DFT results

crystal & space group & theory & theoretical E$_g$ [eV] \\
\hline
RbGeAs & P3m1 & sX-LDA & 0.33 \\
rhombohedral Ga$_3$Al$_2$As$_4$Sb & #160 & PBEsol & 0.00 \\
tetragonal Ca$_4$Sc$_4$Ga$_2$O$_{13}$ & #121 & r2SCAN & 3.96 \\
SrBiS2Cl & C2/m & HSE06 & 2.63 \\